formula	symmetry	case	functional	result
MgS	F-43m	(110) surface	HSE06, as a correction to r²SCAN+rVV10	ionization energy (HSE06) 7.22 eV; HSE06 electron affinity 2.65 eV
La₃Pd₄Ga₇	C2/m, No. 12	(100) face	r²SCAN+rVV10	E_vac − EF 3.27 eV